Simulation summary

rhombohedral Nb2CSb (space group R-3m), Ge substitutional on Sb, substituted fraction x = 1/13 / optB88-vdW (remark: doubtful: it includes the strain energy of another functional's geometry) / substitution energy -0.10 eV
PdTaF6 (space group C2/m), sheet, 1 layer / r²SCAN / density of states within about 0.2 eV of the Fermi level 0.606 states/eV per atom
monoclinic Mo2Sn3Te10 (space group C2/m) / r²SCAN / density of states within about 0.4 eV of the Fermi level 0.596 states/eV per atom
tetragonal Mg4Ag3Ga (space group P4/mmm), Cd substitutional on Ag (site 2 of 2), substituted fraction x = 1/12 / optB86b-vdW (remark: doubtful) / density of states within about 0.4 eV of the Fermi level 0.286 states/eV per atom